DFT-PBE run on Ba2TiNbO6 (P4/mmm), Cl substituting for O (next to 1 Nb and 1 Ti), 8.33% Cl finished: density of states within about 0.4 eV of the Fermi level = 0.282 states/eV per atom
DFT-r2SCAN run on pyrite-type PtAs₂ finished: lattice constant a = 6.008 Å; vs experiment: a = 5.94 Å (sperrylite, pyrite type, X-ray diffraction)
DFT-PBE run on Cd1 Hg1 Te2 (#156), (112̄0) facet, t_film = 4.7 Å finished: electron affinity = 3.53 eV
HSEsol run on Cl6 Cs1 Ni2 Rb1 (#187), neutral F interstitial, 30-atom supercell finished: computed widest gap near the Fermi level = 2.599 eV, computed gap between filled and empty levels = 0.351 eV, net spin moment of the cell = 11 μB, largest spin moment on one atom = 1.660 μB
DFT-PBE run on GeSi2N4 (Pm), C substituting for N (site 3 of 8), 6.25% C finished: lattice constant a = 7.864 Å, lattice constant b = 3.005 Å, lattice constant c = 7.834 Å, mean distance from the doped site to its 3 nearest neighbours = 1.833 Å, change in volume per atom = 1.339 %
MACE-MPA-0 (machine-learned potential) run on IrPd3 (P21/m) finished: lowest optical phonon at the zone centre (negative if imaginary) = 90.93 cm⁻¹
DFT-PBE run on CaF2-type NiSi₂, (110) facet, t_film = 7.7 Å finished: surface energy = 1.09 J/m2
DFT-r2SCAN run on Ga4 In3 Lu1 O12 (#146) finished: mean electron mass = 0.25 m_e
DFT (LDA) run on Cs1 F6 Ge1 Rb1 (#216), (110) facet, t_film = 9.5 Å finished: computed band gap = 5.65 eV
DFT (LDA) run on Cd1 Ni1 O2 (#156) finished: density of states within about 0.2 eV of the Fermi level = 0.638 states/eV per atom, mean Fermi velocity = 1.794 10⁵ m/s, spin polarisation near the Fermi level = -65.39 %, largest spin moment on one atom = 1.326 μB
MACE-MPA-0 (machine-learned potential) run on Ge4 S3 Te1 (#221) finished: bulk modulus = 65 GPa
DFT-PBE run on corundum-type In₂S₃, (101̄1) facet, t_film = 5.5 Å finished: mean distance to the nearest neighbour = 2.472 Å, distance between the film's outermost nuclei = 5.082 Å, shortest distance between two atoms = 2.400 Å
rev-vdW-DF2 run on Mo1 O6 W1 (#38), free-standing 2D crystal, number of layers: 2 finished: computed band gap = 0.00 eV
WC run on Ge1 Hf3 O8 (#215), neutral vacant O site (4-fold site), relative to the pure elements, supercell of 24 atoms finished: defect formation energy = 4.15 eV
AM05 run on Si2GeSn (P3m1), (11-20) surface, 6.1 Å film, hydrogen-capped finished: electron affinity = 3.03 eV
DFT-PBE run on TiP-type ZrAs (P63/mmc), Pb substituting for As (site 2 of 2), 1 in 16 finished: substitution energy = 2.22 eV